{"formula": "an isolated pair of neutral Rh and La atoms", "case": "lowest electronic state found, classical scattering by the repulsive part of the potential, by centre-of-mass energy", "xc": "scalar-relativistic MP2", "remark": "not checked against measurements; less sure, as one determinant describes the pair poorly; far from CCSD(T), as second order isn't enough", "momentum-transfer cross section (at 100 eV) [Å²]": 4.94, "momentum-transfer cross section (at 300 eV) [Å²]": 3.40, "momentum-transfer cross section (at 1000 eV) [Å²]": 1.99}
{"formula": "single gas-phase pair of neutral N and Te atoms", "case": "energy: CM frame, scattering: classical, potential: repulsive part, state: lowest found", "xc": "scalar-relativistic Hartree-Fock", "remark": "not checked against measurements", "momentum-transfer cross section (at 100 eV) [Å²]": 3.17, "momentum-transfer cross section (at 300 eV) [Å²]": 1.80, "momentum-transfer cross section (at 1000 eV) [Å²]": 0.862, "momentum-transfer cross section (at 3000 eV) [Å²]": 0.381}